First-principles data

## Pd2Cu2InSn (I4mm)
vdW-DF2 results
density of states within about 0.2 eV of the Fermi level: 0.409 states/eV per atom

## MoVN (P3m1)
GGA-PBEsol results
density of states within about 0.2 eV of the Fermi level: 0.684 states/eV per atom
mean Fermi velocity: 4.735 10⁵ m/s
Drude plasma energy (mean over directions): 6.235 eV
Drude plasma energy (in the basal plane): 5.938 eV
Drude plasma energy (along c): 6.790 eV
resistivity times mean free path, ρλ (mean over directions): 6.533 10⁻¹⁶ Ω m²

## FeV (Pm-3m), -3% biaxial strain parallel to (001), zero out-of-plane strain
LDA results
density of states within about 0.2 eV of the Fermi level: 1.517 states/eV per atom
mean Fermi velocity: 2.640 10⁵ m/s
spin polarisation near the Fermi level: 47.66 %
largest spin moment on one atom: 0.570 μB
mean in-plane stress, positive in tension: -18.83 GPa
measured: unstrained FeV (CsCl type, ordered, Pm-3m): ordered moment = 1.14 μB (for Fe, approximate, derived from sublattice moments of 80% ordered sample)

## ZrNb2Si2C5 (P3m1)
HSEsol results
density of states within about 0.2 eV of the Fermi level: 0.274 states/eV per atom

## Ba2TiTaO6 (P4/mmm)
HSE results
density of states within about 0.2 eV of the Fermi level: 0.201 states/eV per atom

## YHf2B6 (P6/mmm)
LDA results
density of states within about 0.2 eV of the Fermi level: 0.167 states/eV per atom

## Ga3BN2P2 (P3m1)
TM results
density of states within about 0.2 eV of the Fermi level: 0.058 states/eV per atom

## Zr3NiN (Cmcm)
optB88-vdW results
density of states within about 0.2 eV of the Fermi level: 0.541 states/eV per atom